Simulation summary

Ag3SiF7 (Cm), Pb substituting for Ag (3-fold site), 1 in 9 by hybrid DFT (HSE06) => computed largest eigenvalue gap in the neighborhood of the Fermi level 2.718 eV, computed occupied-unoccupied gap 0.000 eV
Ba4BrFN2 (R-3m), Ge substituting for N (GeN), sublattice concentration 1/8 by r2SCAN+rVV10 => computed largest eigenvalue gap in the neighborhood of the Fermi level 0.479 eV, computed occupied-unoccupied gap 0.000 eV